AlH(CH3) adsorbate on gamma-TiAl(110) (Al termination) precovered with F at 17.5 nm⁻², 1.37 nm² cell; rev-vdW-DF2 (remark: this method missed its lab check on clean surfaces; the surface itself rearranges; the layer rearranges into a lower form than its reference; the search may have missed a lower arrangement of the layer; may include a further rebuilding of the surface); formation energy (against Al(s) and CH4(g)): 0.08 eV
incoming N atom adsorbed on Mo(110) with 8.9 Cl per nm² already on the surface, 1.12 nm² cell; rev-vdW-DF2 (remark: this method missed its lab check on clean surfaces; the layer rearranges into a higher form than its reference, and a lower one may exist); formation energy (against NH3(g) and H2(g)): -0.13 eV; change in adsorption energy from the clean surface (positive if weaker): 0.81 eV
an O vacancy near the interface of GeO2 on Ge(110), 5.2 Å into the amorphous GeO2 from interface 1, at a site bonded to 2 Ge, Fermi level at the VBM of Ge, against O2 molecules; r2SCAN (remark: one site in one model; not checked against measurements); formation energy (charge +2): 5.69 eV; formation energy (charge +1): 5.12 eV; formation energy (charge 0): 3.28 eV
interstitial H near the interface of SiO2 on relaxed Si0.25Ge0.75(001), 8.7 Å into the Si0.25Ge0.75 from interface 1, bonded to 1 Ge + 1 Si at charge +1, bonded to 1 Si at charge -1, Fermi level at the VBM of Si0.25Ge0.75, against H2 molecules; r2SCAN (remark: one site in one model; its depth differs with its charge; not checked against measurements); formation energy (charge +1): 1.28 eV; formation energy (charge -1): 1.76 eV
SiHCl2 on Si-terminated NbSi2(10-12) with 3.9 preadsorbed N(CH3)2 per nm², 1.53 nm² cell; optB88-vdW//rev-vdW-DF2 (remark: the same calculation in rev-vdW-DF2 missed its lab check on clean surfaces; the surface itself rearranges; the layer rearranges into a higher form than its reference, and a lower one may exist); formation energy (against HCl(g), SiH4(g) and H2(g)): -1.78 eV; change in adsorption energy from the clean surface (positive if weaker): 0.73 eV
Si vacancy defect near the (001) Si/Si2N2O interface, 2.1 Å into the Si from interface 2, at a site bonded to 4 Si, Fermi level at the VBM of Si, against Si; r2SCAN (remark: one site in one model; not checked against measurements); formation energy (charge +2): 2.18 eV; formation energy (charge +1): 1.83 eV; formation energy (charge 0): 1.77 eV; formation energy (charge -1): 2.64 eV
HCOO adsorbed on the (111) surface of rhodium precovered with 1.3 hfac per nm², 1.57 nm² cell, hfac: hexafluoroacetylacetonate; RPBE//rev-vdW-DF2 (remark: the same calculation in rev-vdW-DF2 missed its lab check on clean surfaces); formation energy (against H2O(g), CH4(g) and H2(g)): 2.06 eV
Ir(CH2CCH2)/IrSi(011) (b < a < c setting, Si-terminated) with 16.5 Si/nm² preadsorbed, 1.57 nm² cell; r2SCAN+rVV10//rev-vdW-DF2 (remark: the same calculation in rev-vdW-DF2 missed its lab check on clean surfaces; the surface itself rearranges); formation energy (against Ir(s), CH4(g) and H2(g)): 2.58 eV; change in adsorption energy from the clean surface (positive if weaker): -1.10 eV